{"compound": "NiSi", "space_group": "Pmmn", "system": "+2.4% biaxial strain in the (001) plane", "method": "DFT (PBE)", "density of states within about 0.2 eV of the Fermi level [states/eV per atom]": 0.299, "mean Fermi velocity [10⁵ m/s]": 5.587, "energy relative to the unstrained cell [meV/atom]": 12.25, "mean in-plane stress, positive in tension [GPa]": 6.864}
{"compound": "Au3Sn", "space_group": "Fm-3m", "method": "DFT (PBEsol)", "volume [Å³/atom]": 18.9}